Within r2SCAN, Al₂Pd₉Ti (space group P4/mmm) is found to have a DOS at the Fermi level of 0.60 per eV per atom.